DFT results

* gaseous TeI2, name: tellurium diiodide: ωB97M-V without VV10//ωB97X-D3(BJ) (remark: not checked against measurements) mean static electronic polarizability 16.8 Å³
* gaseous Ge(NMe2)4, name: tetrakis(dimethylamino)germane: ωB97M-V without VV10//ωB97X-D3(BJ) (remark: not checked against measurements) mean static electronic polarizability 24.1 Å³
* gaseous SiCl(OMe)2, name: chlorodimethoxosilicon: ωB97M-V without VV10//ωB97X-D3(BJ) (remark: not checked against measurements) mean static electronic polarizability 11.3 Å³
* gaseous VCl3(NMe2), name: trichloro(dimethylamido)vanadium: ωB97M-V without VV10//ωB97X-D3(BJ) (remark: not checked against measurements) mean static electronic polarizability 17.8 Å³
* gaseous SnMe, name: methyltin: ωB97M-V without VV10//ωB97X-D3(BJ) (remark: not checked against measurements) mean static electronic polarizability 9.97 Å³
* gaseous Sb(OEt)2, name: diethoxoantimony: ωB97M-V without VV10//ωB97X-D3(BJ) (remark: not checked against measurements) mean static electronic polarizability 15.0 Å³
* gaseous [LiBr]2, name: lithium bromide dimer: ωB97M-V without VV10//ωB97X-D3(BJ) (remark: not checked against measurements) mean static electronic polarizability 9.47 Å³
* gaseous SeH(SH), name: hydrido(sulfanyl)selenium: ωB97M-V without VV10//ωB97X-D3(BJ) (remark: not checked against measurements) mean static electronic polarizability 7.66 Å³
* gaseous Ni(acac), name: (acetylacetonato)nickel: ωB97M-V without VV10//ωB97X-D3(BJ) (remark: not checked against measurements) mean static electronic polarizability 14.4 Å³
* gaseous AsH2(SiMe3), name: (trimethylsilyl)arsine: ωB97M-V without VV10//ωB97X-D3(BJ) (remark: not checked against measurements) mean static electronic polarizability 14.9 Å³
* gaseous PH(OMe), name: hydrido(methoxo)phosphorus: ωB97M-V without VV10//ωB97X-D3(BJ) (remark: not checked against measurements) mean static electronic polarizability 6.95 Å³
* gaseous PbF2, name: lead difluoride: ωB97M-V without VV10//ωB97X-D3(BJ) (remark: not checked against measurements) mean static electronic polarizability 5.54 Å³
* gaseous GeMe3(Me-amd), name: (N,N'-dimethylacetamidinato)trimethylgermane: ωB97M-V without VV10//ωB97X-D3(BJ) (remark: not checked against measurements) mean static electronic polarizability 20.1 Å³
* gaseous SF2Br, name: bromodifluorosulfur: ωB97M-V without VV10//ωB97X-D3(BJ) (remark: not checked against measurements) mean static electronic polarizability 7.23 Å³
* gaseous YCl2(NCO), name: dichloro(isocyanato)yttrium: ωB97M-V without VV10//ωB97X-D3(BJ) (remark: not checked against measurements) mean static electronic polarizability 13.0 Å³
* gaseous WSF3, name: trifluorosulfidotungsten: ωB97M-V without VV10//ωB97X-D3(BJ) (remark: not checked against measurements) mean static electronic polarizability 9.04 Å³
* gaseous Ni(acac)2, name: bis(acetylacetonato)nickel: ωB97M-V without VV10//ωB97X-D3(BJ) (remark: not checked against measurements; a ground state's spin is unsure; spin-contaminated) mean static electronic polarizability 25.4 Å³
* gaseous Au(PH3), name: (phosphine)gold: ωB97M-V without VV10//ωB97X-D3(BJ) (remark: not checked against measurements) mean static electronic polarizability 11.5 Å³
* gaseous ZnFCl, name: chlorofluorozinc: ωB97M-V without VV10//ωB97X-D3(BJ) (remark: not checked against measurements) mean static electronic polarizability 5.28 Å³
* gaseous CdS, name: cadmium monosulfide: ωB97M-V without VV10//ωB97X-D3(BJ) (remark: not checked against measurements) mean static electronic polarizability 10.4 Å³
* gaseous SiOF2, name: difluorooxosilicon: ωB97M-V without VV10//ωB97X-D3(BJ) (remark: not checked against measurements) mean static electronic polarizability 3.93 Å³
* gaseous HfCl3(OSiMe3), name: trichloro(trimethylsiloxo)hafnium: ωB97M-V without VV10//ωB97X-D3(BJ) (remark: not checked against measurements) mean static electronic polarizability 21.5 Å³
* gaseous WMe3, name: trimethyltungsten: ωB97M-V without VV10//ωB97X-D3(BJ) (remark: not checked against measurements) mean static electronic polarizability 13.4 Å³
* gaseous MnOBr, name: bromooxomanganese: ωB97M-V without VV10//ωB97X-D3(BJ) (remark: not checked against measurements; spin-contaminated) mean static electronic polarizability 8.02 Å³